Simulation summary

compound  system  method  remark  result
a Ga vacancy near the interface of SiO2 on the polar faces of Al0.25Ga0.75N  1.2 Å into the Al0.25Ga0.75N from interface 2, the N face, (000-1), of Al0.25Ga0.75N against SiO2, at a site bonded to 4 N  HSE06  one site in one model; the defect moves or rebonds away from this site; includes a wider rearrangement of the stack; not converged with the cell's size; this method missed its lab check  transition level above valence band of amorphous SiO2 (+3/+2) 1.92 eV; transition level below conduction band of amorphous SiO2 (+3/+2) 5.55 eV; transition level above valence band of Al0.25Ga0.75N (+1/-2) 1.98 eV; transition level below conduction band of Al0.25Ga0.75N (+1/-2) 1.74 eV; transition level above valence band of amorphous SiO2 (+1/-2) 2.86 eV; transition level below conduction band of amorphous SiO2 (+1/-2) 4.61 eV
near-interfacial germanium vacancy in a SiO2/Si0.5Ge0.5 heterostructure ((001) orientation, Si0.5Ge0.5 strained to match Si)  d_int = 6.4 Å in Si0.5Ge0.5 (interface #1), 1NN shell: 2 Ge, 2 Si  HSE06  one site in one model; one charge is only metastable; a nearby site is lower; a lower state of another sort isn't counted; this method missed its lab check  transition level above valence band of amorphous SiO2 (-2/-3) 4.94 eV; transition level below conduction band of amorphous SiO2 (-2/-3) 2.53 eV
Na_i point defect near the SiO2-on-Si3N4 interface  4.4 Å from interface 2 in a-Si3N4, bonded to 4 N for q = +1 and to 4 N for q = -1  HSE06  one site in one model; a metastable level; this method missed its lab check  transition level above valence band of amorphous SiO2 (0/-1) 3.96 eV; transition level below conduction band of amorphous SiO2 (0/-1) 3.51 eV
Si on C's site near the interface of nitrided SiO2 on the polar faces of 4H-SiC  0.4 Å into the 4H-SiC from interface 2, the C face, (000-1), of 4H-SiC against nitrided SiO2, at a site bonded to 1 O + 3 Si  HSE06  one site in one model; one charge is only metastable; a charge may be bound only by the small cell; this method missed its lab check  transition level above valence band of amorphous SiO2 (-1/-2) 6.25 eV; transition level below conduction band of amorphous SiO2 (-1/-2) 1.22 eV
Hf substituting for Si near the interface of orthorhombic-phase Hf0.5Zr0.5O2(100) on amorphous SiO2  2.1 Å from interface 2 in a-SiO2, coordinated by 4 O  HSE06  one site in one model; includes a wider rearrangement of the stack; involves a charge at which the stack's own anions bond to each other; not converged with the cell's size; its depth differs with its charge; this method missed its lab check  transition level above valence band of amorphous SiO2 (+2/0) 2.27 eV; transition level below conduction band of amorphous SiO2 (+2/0) 5.20 eV